Calculated properties

With r2SCAN+rVV10, we obtain for HNMe2 adsorbed on fluorinated bixbyite Y2O3(111), with 3.1 bridging F per nm² (coverage 0.52 per nm², intact) a shortest bond from adsorbate N to surface Y of 2.58 Å and a largest change in C-N bond length on adsorption of 0.017 Å.